Simulation summary

Calculations on cubic Fr₂NaAcF₆ in Fm3̄m with r²SCAN yield a mean atomic volume of 21.1 Å³/atom.
With r²SCAN, we obtain for monoclinic Sc₆CAs₂ in P2₁/c a formation enthalpy of -0.94 eV atom⁻¹.
Calculations on triclinic C₂₈H₂₂Cl₄N₂Pt in P1̄ with r2SCAN+rVV10 yield a shear modulus μ of 4.8 GPa, a modulus of elasticity in tension of 12.7 GPa, a Poisson's coefficient ν of 0.31, a D_calc of 1.79 g/cm3, a B of 10.1 GPa and a universal elastic anisotropy index of 1.9.
With r²SCAN, we obtain for orthorhombic YNb₄N₆ in Cmcm a reflectance at 450 nm of 32 %, a reflectance at 550 nm of 51 %, a reflectance at 633 nm of 62 % and a reflectance at 650 nm of 62 %.
Calculations on hexagonal ScTe in P6̄m2 with r2SCAN+rVV10 yield a NN Sc–Te separation of 2.96 angstrom.
With r²SCAN, we obtain for tetragonal NiPt₅ in P4/mmm an ε2^inter(3 eV) of 12 and an ε2^inter(5 eV) of 4.8.
With r2SCAN + spin-orbit coupling, we obtain for Bi3AlS6 in Cmc21 a r2SCAN+SOC band gap of 1.26 eV.
Calculations on C13H9NO3 in P-1 with r2SCAN+rVV10 yield a mean atomic volume of 9.6 Å³/atom.